Computed values

Within r²SCAN+rVV10, layered hexagonal (held flat) Zn0.67Mg0.33O with Se on 2.08% of the anion sites (stress-free, one quasi-random Zn32Mg16O47Se cell) is found to have an effective coordination number of Se of 4.9 and a mean bond length of Se of 2.349 Å.